Simulation summary

| compound | space group | system | method | remark | result |
|---|---|---|---|---|---|
| hafnium germanate | I41/a, tetragonal | - | PET-MAD-S 1.6 (machine-learned potential) | - | lattice thermal conductivity (κxx + κyy + κzz)/3 at room temperature 12.10 W/m-K; κph(300 K) perpendicular to the c axis 13.75 W/m-K; κL along the c axis at room temperature 8.809 W/m-K; lattice thermal conductivity (κxx + κyy + κzz)/3 at room temperature with one isotope per element 12.23 W/m-K |
| SnSiC3 | R-3m, rhombohedral | cell parameters taken from GeSiC3 | SCAN | - | calculated band gap 0.0 eV |
| ordered In0.6Al0.4P | Imm2, orthorhombic | - | PET-MAD-S 1.6+D3(BJ) (machine-learned potential) | - | K0 72 GPa |
| SnIn2Se4 | R-3m, rhombohedral | - | r²SCAN+rVV10 | without LO-TO splitting | highest phonon wavenumber at q = 0 (without LO–TO splitting) 199 cm-1 |
| marcasite-type ruthenium dinitride | - | under uniaxial strain of +4.5% in the [001] direction | GGA-PBEsol | - | calculated band gap 0.0 eV |
| RhAl5 | P-62m, hexagonal | - | r²SCAN | - | cell volume per atom 15 Å³ per atom |
| BaK2HfSe3S | P1 | - | r²SCAN | - | static dielectric constant 10 |
| AlGa4N4P | Cm, monoclinic | - | HSE06 | - | cell volume per atom 13 Å³ per atom |
| rock-salt MgSe | Fm-3m | +1.5% biaxial strain in the (110) plane | LDA | - | strain energy 3.658 meV per atom; average in-plane normal stress (+ tensile, − compressive) 2.119 GPa |
| YSc3O6 | R-3, rhombohedral | - | HSE06+BSE | - | binding energy of the lowest Q = 0 exciton 0.706 eV; lowest optically allowed excitonic transition energy 5.239 eV; refractive index at λ = 589 nm from the Bethe–Salpeter equation 2.097 |
| ordered NaIn0.5Al0.5S2 | I-4, tetragonal | - | TASK | - | calculated band gap 4.5 eV |
| La4Y4Bi3Sb | I4mm, tetragonal | - | HSE06 | - | formation energy -0.9 eV/atom |
| Sr2ScSbO6 | I4/m | +1.6% biaxial strain in the (110) plane, other dimensions held | r²SCAN | without LO-TO splitting | highest phonon wavenumber at q = 0 (without LO–TO splitting) 754 cm-1 |
| Ca2HfVN4 | P2/m | on the lattice of Ca2HfTaN4 | r²SCAN | - | average nearest-neighbor distance ⟨dNN⟩ 2.239 Å; average distance from the V site to its 6 nearest neighbors 2.157 Å |
| PdAg | Fd-3m, cubic | - | rSCAN | doubtful | DOS near EF (about ±0.2 eV) 0.465 states/eV per atom |
| iron tetrafluoride | Cmmm, orthorhombic | uniaxial [100] strain of +1.5%, laterally clamped | LC-ωPBE | not the ground state | calculated band gap 8.3 eV |
| HfNi6Sb | P4/mmm | - | TM | - | DOS near EF (about ±0.2 eV) 0.471 states/eV per atom |
| Pb4SSe2Te | R3m | +1.5% biaxial strain in the (11-20) plane | PET-OMat-S (machine-learned potential) | without LO-TO splitting | highest phonon wavenumber at q = 0 (without LO–TO splitting) 191 cm-1 |
| ordered Sc1.5Ga0.5YN3 | P-6m2, hexagonal | - | r²SCAN+D3(BJ) | without LO-TO splitting | highest phonon wavenumber at q = 0 (without LO–TO splitting) 787 cm-1 |
| ordered VS1.5Te0.5 | P3m1, trigonal | - | GGA-PBEsol | - | magnetic moment per atom 0.3 μ_B/atom |
| CdAl2SeTe3 | P1 | - | DD-RSH-CAM | - | calculated band gap 2.7 eV |
| SnSi2 | Imma | - | GGA-PBEsol | - | DOS near EF (about ±0.2 eV) 0.143 states/eV per atom |
| ScAl5N6 | P31m, trigonal | - | r²SCAN | - | theoretical density 3.327 g/cm³; average nearest-neighbor distance ⟨dNN⟩ 1.899 Å; cell parameter a 5.515 Å; length of lattice vector c 5.000 Å; average distance from the Sc site to its 4 nearest neighbors 2.101 Å |
| VFeB2 | Amm2 | at 10 GPa | GGA-PBEsol | - | cell volume per atom 8 Å³ per atom |
| Sr2GaBiO6 | C2/m, monoclinic | - | DD-PBE0+SOC | - | calculated band gap 2.1 eV |
| Pt4Si3Ge | Pm | - | HSE06 | - | cell volume per atom 15 Å³ per atom |
| RbCdIrBr4Cl2 | C2, monoclinic | ε_biax = +3.6% in the (100) plane | ωB97X | - | calculated band gap 8.3 eV |
| Y3PdAl3Ge2 | P-62m | - | GGA-PBEsol | - | formation energy -0.9 eV/atom |
| Ti3Zn2Cd | Cmmm | on the lattice of Ti3Zn2Ga | LDA | - | magnetic moment per atom 0.0 μ_B/atom |
| beta-zinc molybdate | - | under uniaxial strain of +3% in the [001] direction | LC-ωPBE | - | lowest zone-center optical phonon frequency (negative if imaginary) 78.36 cm-1 |
| MoRu3Ge2 | P4/mmm | - | LDA | - | elastic stiffness coefficient c33 414.3 GPa; elastic stiffness coefficient c44 104.7 GPa; Hill-averaged Poisson ratio 0.320; polycrystalline longitudinal elastic wave velocity vl 6.271 km s⁻¹; shear sound speed (polycrystalline) 3.226 km s⁻¹; Debye temperature from elastic constants 450.9 K |
| NbCrCo | Imma, orthorhombic | at a pressure of 12 GPa | PET-OMat-S (machine-learned potential) | without LO-TO splitting | highest phonon wavenumber at q = 0 (without LO–TO splitting) 363 cm-1 |